Calculated properties

Formula	Case	Theory	Thermopower at 900 K for hole doping of 10²⁰ cm⁻³ within the constant scattering time approximation [μV K⁻¹]	p-type conductivity mass at 900 K and a doping level of 10²⁰ cm⁻³ [m₀]	Complexity factor N_v*K* at a hole doping level of 10²⁰ cm⁻³ and T = 900 K	Power factor S²σ at optimal hole doping at 900 K for a relaxation time of 10 fs [μW/(cm K²)]	Peak thermoelectric power factor (PF) for holes along the most favourable axis at 900 K with a constant relaxation time of 10 fs [μW/(cm K²)]	p-type PF_best/PF_worst at 900 K and the optimal doping for the best axis
orthorhombic Sr2Si	temperature: 900, bands: hse06, doping: 20	Boltzmann transport at a constant relaxation time (r2SCAN's bands fitted to HSE06's, with spin-orbit coupling)	321	1.63	1.2	28.7	47.2	2.9